Computed values

Calculations on a nearest-neighbor Ba_Hf–Va_O pair in monoclinic HfO2 (space group P21/c) (charge -1, spin 1/2, on the O site with 3 Hf at a mean 2.08 Å, about C1 symmetry, nucleus: O with 4 Hf at 2.17 to 2.27 Å, 2.19 Å from the atom with the most spin) with DD-PBE0 on HSE06 geometries yield an isotropic ¹⁷O HFCC of -26.2 MHz, a ¹⁷O anisotropic hfi parameter (A∥ − a)/2 of -6.15 MHz, a C_Q(¹⁷O) of 0.48 MHz and a site spin magnetisation (Voronoi-cell integration) of 0.100 electrons.